DFT results

V$_2$WSi$_2$ [P4/mbm] was studied in PBEsol, where its minimum optical phonon frequency ω$_{min}$ at the Γ point (imaginary modes negative) equals 97.06 cm^-1.
Mg$_3$AgCu$_2$ [P4/mmm] was studied in MACE-MPA-0 (machine-learned potential), where its minimum optical phonon frequency ω$_{min}$ at the Γ point (imaginary modes negative) equals 81.37 cm^-1.
Within PBEsol, CdZn4SSe4 [I-4m2] is found to have a minimum optical phonon frequency ω$_{min}$ at the Γ point (imaginary modes negative) of 40.53 cm^-1.
Pb2CdI6 [P-31m] was studied in rev-vdW-DF2, where its minimum optical phonon frequency ω$_{min}$ at the Γ point (imaginary modes negative) equals 13.31 cm^-1.
Within PBEsol, Rb2VCl3F [Immm] (remark: not the ground state) is found to have a minimum optical phonon frequency ω$_{min}$ at the Γ point (imaginary modes negative) of 45.57 cm^-1.
Ti$_2$TaMo$_3$ [P4mm] was studied in PET-OMAD-S (machine-learned potential), where its minimum optical phonon frequency ω$_{min}$ at the Γ point (imaginary modes negative) equals 65.80 cm^-1.
Within SevenNet-0 (machine-learned potential), La$_2$ZnGa$_2$ [C2/m] is found to have a minimum optical phonon frequency ω$_{min}$ at the Γ point (imaginary modes negative) of 33.95 cm^-1.
Mg$_2$CdHgSe$_4$ [P3m1] was studied in MACE-MPA-0 (machine-learned potential), where its minimum optical phonon frequency ω$_{min}$ at the Γ point (imaginary modes negative) equals 25.37 cm^-1.
Ga3Al2N2P3 [I-4m2] was studied in MACE-MPA-0 (machine-learned potential), where its minimum optical phonon frequency ω$_{min}$ at the Γ point (imaginary modes negative) equals 79.00 cm^-1.
Ge$_5$Si [P2$_1$/m] was studied in PET-MAD-S 1.6 (machine-learned potential), where its minimum optical phonon frequency ω$_{min}$ at the Γ point (imaginary modes negative) equals 58.79 cm^-1.
La$_2$AgSn$_2$ [P4/mbm] was studied in PET-OMat-S (machine-learned potential), where its minimum optical phonon frequency ω$_{min}$ at the Γ point (imaginary modes negative) equals 13.61 cm^-1.
tetragonal MnRh$_2$Sb was studied in PBEsol, where its minimum optical phonon frequency ω$_{min}$ at the Γ point (imaginary modes negative) equals 100.5 cm^-1.